## monoclinic NaCaTiTaO₆ (space group P2₁, #4), wavelength: 365
HSE06 results
HSE06 refractive index at 365 nm: 2.26
birefringence Δn (λ = 365 nm, HSE06 bands): 0.031